First-principles data

Formula & Space group & Theory & Result \\
\hline
C2H18MnN2O12S2 & P-1 & r2SCAN+U+rVV10 & mean Bader charge on nitrogen atoms -1.17 e; mean Bader charge on hydrogen atoms 0.47 e; mean Bader charge on manganese atoms 1.64 e; mean Bader charge on carbon atoms 0.31 e; mean Bader charge on sulfur atoms 4.07 e; mean Bader charge on oxygen atoms -1.38 e \\
MoZnLa2O6 & P-1, #2 & r2SCAN+U & mean Bader charge on lanthanum atoms 2.14 e; mean Bader charge on zinc atoms 1.38 e; mean Bader charge on molybdenum atoms 2.28 e; mean Bader charge on oxygen atoms -1.32 e \\